Simulation summary

r2SCAN+rVV10 run on BaMnS₂ (P4/nmm, #129) finished: shortest Mn–S distance = 2.34 Å, shortest Ba–S distance = 3.09 Å
DFT-r2SCAN run on Y₆Pt₂S (P2₁/c, #14) finished: μ_0M_s = 0.058 T, degree of spin polarisation at the Fermi energy = 9 %
DFT-r2SCAN run on Mo₂Ir₃Zn (P4/mmm, #123) finished: reflectance at 450 nm = 63 %, reflectance at 550 nm = 63 %, reflectance at 633 nm = 62 %, reflectance at 650 nm = 61 %
r2SCAN + spin-orbit coupling run on Nb₂CoAl₃ (P6₃/mmc, #194) finished: magnetic anisotropy constant K = 0.38 MJ/m³, magnetic anisotropy energy (MAE) = 0.21 meV per magnetic atom
DFT-HSE06 run on C₁₅H₁₇Cl₂NO₂ (P-1, #2) finished: theoretical energy gap = 3.51 eV
DFT-r2SCAN run on Au₂Al (Pnma, #62) finished: absorptive part of the interband relative permittivity at 0.5 eV = 53, absorptive part of the interband relative permittivity at 0.75 eV = 30, absorptive part of the interband relative permittivity at 1 eV = 30, absorptive part of the interband relative permittivity at 1.25 eV = 36, absorptive part of the interband relative permittivity at 1.5 eV = 38, absorptive part of the interband relative permittivity at 2 eV = 25
DFT-r2SCAN run on TiRuRhSn (F-43m), 99Ru Mössbauer spectrum finished: Ru IS vs. Ru metal = -0.48 mm/s, electric quadrupole interaction parameter eQV_zz for ruthenium = 0.00 mm/s
r2SCAN+rVV10 run on Tl₂InBr₃ (R-3c, #167) finished: formation energy per atom = -0.83 eV/atom
r2SCAN+rVV10 shifted to the HSE06 gap run on Y₂Te₃ (diyttrium tritelluride) (C2/m, #12) finished: RI at 589 nm (13° from the c axis) = 3.48, refractive index along the b axis at 589 nm = 3.55, RI at 589 nm (vibration direction 33° from a) = 3.62
DFT-r2SCAN run on ReMnIr₆ (P4/mmm, #123) finished: Drude plasma energy ħΩ_p = 5.11 eV, v_F,rms = 4.76 ×10⁵ m/s, interconnect figure of merit ρλ = 9.75 ×10⁻¹⁶ Ω m², smallest principal plasma frequency = 3.13 eV, maximum plasma energy ħω_p = 5.86 eV, electrical resistivity times electron mean free path (ρ·λ) for transport along the best axis = 7.38 ×10⁻¹⁶ Ω m²
DFT-r2SCAN run on Sr₂RhPtN (P4/mmm, #123) finished: unscreened Drude plasma energy = 2.44 eV, unscreened plasma energy (minimum over polarisation directions) = 1.53 eV, lowest plasmon excitation energy = 10.52 eV, solar absorptance α_s (opaque) = 47 %, visible light transmission (VLT) through a 10 nm film = 32 %, hyperbolic bandwidth = 0.16 eV
DFT-r2SCAN run on YIrGe2 (Immm) finished: formation energy per atom = -0.88 eV/atom